Computed values

| crystal | symmetry | case | method | remark | result |
|---|---|---|---|---|---|
| Ti2ZnSi | P4/mmm, tetragonal | - | LDA | - | heat of formation -0.46 eV atom⁻¹ |
| AgCoP | F-43m, cubic | - | r²SCAN | - | heat of formation 0.19 eV atom⁻¹ |
| Mg2Hf2GeO8 | C2, monoclinic | - | MACE-MPA-0+D3(BJ) (machine-learned potential) | without LO-TO splitting | highest-frequency Γ mode without LO–TO splitting 680 cm-1 |
| Ca3Al2Se6 | R3 | - | optPBE-vdW | doubtful | harmonic mean of the directional hole effective masses 2.278 m0 |
| Ge2SeTe | R3m, rhombohedral | -1.5% uniaxial deformation along [1-100] | r2SCAN+rVV10 | - | c-axis lattice parameter 24.08 angstrom; density ρ 5.466 g/cc; average nearest-neighbor distance 2.660 angstrom; shortest Ge–neighbor distance in the first coordination shell 2.584 angstrom; longest Ge–neighbour distance in the first coordination sphere 2.754 angstrom; average Poisson strain 0.592 % |
| SiGeO4 | P1, triclinic | - | r²SCAN | - | longest Ge–neighbour distance in the first coordination sphere 1.744 angstrom |
| CaZr2Ir2 | I4/mmm, tetragonal | biaxially strained by +3% in the (001) plane, cell otherwise fixed | rev-vdW-DF2 | - | density of states within about 0.2 eV of the Fermi energy 0.776 states/eV per atom; energy relative to the unstrained structure 31.11 meV per atom; average in-plane stress (tensile positive) 6.913 GPa |
| RbKH2I4 | I222, orthorhombic | - | LDA | - | heat of formation -1.06 eV atom⁻¹ |